{"compound": "As vacancy near the HfO2/In-terminated InAs(001) interface", "system": "distance into InAs from interface 1 of 1.9 Å, interface 1 being the upper (001) face of InAs with cation termination, against HfO2, neighbours 4 In", "method": "TASK", "remark": "one site in one model; one charge is only metastable; not converged with the cell's size; the same calculation in HSE06 missed its lab check", "ε(+3/+1) − E_VBM, InAs [eV]": -0.16, "ε(+2/+1) − E_VBM, InAs [eV]": -0.29, "ε(+1/0) − E_VBM, InAs [eV]": 0.71}
{"compound": "an O vacancy near the interface of Al2O3 on In-terminated InAs(001)", "system": "4.5 Å into the amorphous Al2O3 from interface 2, the lower cation-terminated (001) face of InAs against Al2O3, at a site bonded to 3 Al", "method": "HISS", "remark": "one site in one model; one charge is only metastable; the same calculation in HSE06 missed its lab check", "ε(+1/0) − E_VBM, InAs [eV]": 0.59}